Computed values

DFT-r2SCAN run on La3AuGa3 (space group C2/m) finished: La 5d electron count per atom (filled states) = 2.0, DOS-weighted average of E − E_F over occupied La 5d states = -1.81 eV, La 4f electron count per atom (filled states) = 0.1, DOS-weighted average of E − E_F over occupied La 4f states = -1.25 eV, Au 5d electron count per atom (filled states) = 9.5, DOS-weighted average of E − E_F over occupied Au 5d states = -4.87 eV
DFT-r2SCAN run on Pd5Au6In (space group Cmmm) finished: In 5p electron count per atom (filled states) = 2.2, DOS-weighted average of E − E_F over occupied In 5p states = -4.32 eV
DFT-r2SCAN run on K4Ru(NO2)6 (space group R-3) finished: K 3p electron count per atom (filled states) = 6.0, barycentre of the filled part of the K 3p band referenced to the valence band edge E_v = -12.04 eV, Ru 4d electron count per atom (filled states) = 6.8, barycentre of the filled part of the Ru 4d band referenced to the valence band edge E_v = -1.15 eV, N 2p electron count per atom (filled states) = 2.5, barycentre of the filled part of the N 2p band referenced to the valence band edge E_v = -7.05 eV
DFT-r2SCAN run on YMg11In (space group C2/m) finished: Y 4d electron count per atom (filled states) = 2.7, DOS-weighted average of E − E_F over occupied Y 4d states = -1.22 eV, In 5s electron count per atom (filled states) = 1.6, DOS-weighted average of E − E_F over occupied In 5s states = -6.06 eV, In 5p electron count per atom (filled states) = 3.8, DOS-weighted average of E − E_F over occupied In 5p states = -2.72 eV
DFT-r2SCAN run on BaPt2 (space group P6/mmm) finished: Ba 5p electron count per atom (filled states) = 6.0, DOS-weighted average of E − E_F over occupied Ba 5p states = -12.63 eV, Pt 5d electron count per atom (filled states) = 9.2, DOS-weighted average of E − E_F over occupied Pt 5d states = -2.39 eV
DFT-r2SCAN run on TiCo4Ga3 (space group I4/mmm) finished: Ga 4p electron count per atom (filled states) = 2.5, DOS-weighted average of E − E_F over occupied Ga 4p states = -4.28 eV
DFT-r2SCAN run on HfTa2Sb (space group Cmcm) finished: Sb 5p electron count per atom (filled states) = 3.5, DOS-weighted average of E − E_F over occupied Sb 5p states = -4.28 eV
DFT-r2SCAN run on SrPdGa4 (space group Cmcm) finished: Pd 4d electron count per atom (filled states) = 9.3, DOS-weighted average of E − E_F over occupied Pd 4d states = -3.77 eV, Ga 4s electron count per atom (filled states) = 1.2, DOS-weighted average of E − E_F over occupied Ga 4s states = -5.92 eV, Ga 4p electron count per atom (filled states) = 2.1, DOS-weighted average of E − E_F over occupied Ga 4p states = -2.94 eV
DFT-r2SCAN run on CoNi3Rh2 (space group C2/m) finished: Co 3d electron count per atom (filled states) = 7.6, DOS-weighted average of E − E_F over occupied Co 3d states = -2.98 eV, Ni 3d electron count per atom (filled states) = 8.8, DOS-weighted average of E − E_F over occupied Ni 3d states = -2.27 eV, Rh 4d electron count per atom (filled states) = 8.3, DOS-weighted average of E − E_F over occupied Rh 4d states = -3.19 eV
DFT-r2SCAN run on LaPtAlGe2 (space group I4mm) finished: Al 3p electron count per atom (filled states) = 2.0, DOS-weighted average of E − E_F over occupied Al 3p states = -3.80 eV, Ge 4s electron count per atom (filled states) = 1.4, DOS-weighted average of E − E_F over occupied Ge 4s states = -8.75 eV, Ge 4p electron count per atom (filled states) = 2.7, DOS-weighted average of E − E_F over occupied Ge 4p states = -3.56 eV
DFT-r2SCAN run on double perovskite Ba2ZnMoO6 finished: Ba 5p electron count per atom (filled states) = 5.9, barycentre of the filled part of the Ba 5p band referenced to the valence band edge E_v = -10.28 eV, Zn 3d electron count per atom (filled states) = 10, barycentre of the filled part of the Zn 3d band referenced to the valence band edge E_v = -4.31 eV, Mo 4d electron count per atom (filled states) = 3.4, barycentre of the filled part of the Mo 4d band referenced to the valence band edge E_v = -3.98 eV
DFT-r2SCAN run on Cu8Au2Ga (space group P-1) finished: Cu 3d electron count per atom (filled states) = 9.8, DOS-weighted average of E − E_F over occupied Cu 3d states = -2.93 eV, Au 5d electron count per atom (filled states) = 9.7, DOS-weighted average of E − E_F over occupied Au 5d states = -5.29 eV, Ga 4s electron count per atom (filled states) = 1.4, DOS-weighted average of E − E_F over occupied Ga 4s states = -7.19 eV
DFT-r2SCAN run on Sc2Pd5Al (space group Pbam) finished: Sc 3d electron count per atom (filled states) = 1.7, DOS-weighted average of E − E_F over occupied Sc 3d states = -3.50 eV, Pd 4d electron count per atom (filled states) = 9.3, DOS-weighted average of E − E_F over occupied Pd 4d states = -3.92 eV, Al 3p electron count per atom (filled states) = 2.4, DOS-weighted average of E − E_F over occupied Al 3p states = -3.69 eV
r2SCAN+U run on CrPO4 (space group Pnma) finished: Cr 3d electron count per atom (filled states) = 4.0, barycentre of the filled part of the Cr 3d band referenced to the valence band edge E_v = -2.39 eV, P 3p electron count per atom (filled states) = 1.0, barycentre of the filled part of the P 3p band referenced to the valence band edge E_v = -5.92 eV, O 2p electron count per atom (filled states) = 5.0, barycentre of the filled part of the O 2p band referenced to the valence band edge E_v = -3.71 eV
DFT-r2SCAN run on Sr2MgAu3As4 (space group P-4m2) finished: Au 5d electron count per atom (filled states) = 9.7, DOS-weighted average of E − E_F over occupied Au 5d states = -5.13 eV, As 4s electron count per atom (filled states) = 1.8, DOS-weighted average of E − E_F over occupied As 4s states = -11.27 eV, As 4p electron count per atom (filled states) = 4.2, DOS-weighted average of E − E_F over occupied As 4p states = -3.57 eV
DFT-r2SCAN run on Ba2Ag2Ga (space group C2/m) finished: Ba 5p electron count per atom (filled states) = 6.0, DOS-weighted average of E − E_F over occupied Ba 5p states = -14.14 eV, Ag 4d electron count per atom (filled states) = 9.9, DOS-weighted average of E − E_F over occupied Ag 4d states = -4.89 eV, Ga 4s electron count per atom (filled states) = 1.7, DOS-weighted average of E − E_F over occupied Ga 4s states = -5.89 eV
DFT-r2SCAN run on LiIn2GaF6 (space group Fm-3m) finished: Ga 4p electron count per atom (filled states) = 0.6, barycentre of the filled part of the Ga 4p band referenced to the valence band edge E_v = -6.05 eV, F 2p electron count per atom (filled states) = 5.6, barycentre of the filled part of the F 2p band referenced to the valence band edge E_v = -4.62 eV
DFT-r2SCAN run on Sc3Ag4Ge4 (space group Immm) finished: Ge 4p electron count per atom (filled states) = 3.4, DOS-weighted average of E − E_F over occupied Ge 4p states = -3.17 eV
r2SCAN+U run on MnAsO4 (space group Cmmm) finished: Mn 3d electron count per atom (filled states) = 4.9, barycentre of the filled part of the Mn 3d band referenced to the valence band edge E_v = -3.31 eV, As 4s electron count per atom (filled states) = 0.7, barycentre of the filled part of the As 4s band referenced to the valence band edge E_v = -10.40 eV, As 4p electron count per atom (filled states) = 1.2, barycentre of the filled part of the As 4p band referenced to the valence band edge E_v = -6.24 eV
DFT-r2SCAN run on Hf3Ti2Ge3 (space group P63/mcm) finished: Hf 5d electron count per atom (filled states) = 3.1, DOS-weighted average of E − E_F over occupied Hf 5d states = -2.28 eV, Ti 3d electron count per atom (filled states) = 3.0, DOS-weighted average of E − E_F over occupied Ti 3d states = -1.55 eV, Ge 4s electron count per atom (filled states) = 1.3, DOS-weighted average of E − E_F over occupied Ge 4s states = -9.35 eV
DFT-r2SCAN run on Nd2SnS5 (space group Pbam) finished: Nd 5d electron count per atom (filled states) = 1.8, Sn 5s electron count per atom (filled states) = 1.2, barycentre of the filled part of the Sn 5s band referenced to the valence band edge E_v = -8.19 eV, Sn 5p electron count per atom (filled states) = 1.9, S 3p electron count per atom (filled states) = 4.7, barycentre of the filled part of the S 3p band referenced to the valence band edge E_v = -2.61 eV
DFT-r2SCAN run on CaAu2Al3 (space group C2/m) finished: Au 5d electron count per atom (filled states) = 9.6, DOS-weighted average of E − E_F over occupied Au 5d states = -5.70 eV, Al 3p electron count per atom (filled states) = 2.5, DOS-weighted average of E − E_F over occupied Al 3p states = -3.53 eV
r2SCAN+rVV10 run on KAgPaTe3 (space group Cmcm) finished: K 3p electron count per atom (filled states) = 6.0, barycentre of the filled part of the K 3p band referenced to the valence band edge E_v = -14.56 eV, Ag 4d electron count per atom (filled states) = 9.8, barycentre of the filled part of the Ag 4d band referenced to the valence band edge E_v = -4.71 eV, Pa 6d electron count per atom (filled states) = 2.6, Pa 5f electron count per atom (filled states) = 1.9
DFT-r2SCAN run on Sc5Si2Te2 (space group Cmce) finished: Te 5p electron count per atom (filled states) = 4.6, DOS-weighted average of E − E_F over occupied Te 5p states = -4.39 eV